Calculated properties

Task: estimate the r²SCAN result for CsOsNbO6 (space group Imma).
Answer: states at Fermi level with spin-orbit coupling 0.51 per eV per atom

Q: What does r²SCAN give for Np2Ir3Zn (space group R-3m)?
A: The states at Fermi level with spin-orbit coupling is 0.87 per eV per atom.

Q: What does r²SCAN give for Ca4MgPt (space group F-43m)?
A: The states at Fermi level with spin-orbit coupling is 0.68 per eV per atom and the cohesive energy with spin-orbit coupling is 2.97 eV/atom.

Q: What does r²SCAN give for TiRhPtIn (space group I-4m2)?
A: The states at Fermi level with spin-orbit coupling is 0.21 per eV per atom.

Task: estimate the r²SCAN result for Rh2MnSb (space group I4/mmm).
Answer: states at Fermi level with spin-orbit coupling 0.33 per eV per atom

Q: What does r²SCAN give for La2PdAg3Sn4 (space group P-4m2)?
A: The states at Fermi level with spin-orbit coupling is 0.43 per eV per atom.

Task: estimate the r²SCAN result for Pd3InSb2 (space group Cmcm).
Answer: states at Fermi level with spin-orbit coupling 0.39 per eV per atom

Q: What does r²SCAN give for TiFeRhSn (space group F-43m)?
A: The states at Fermi level with spin-orbit coupling is 0.34 per eV per atom.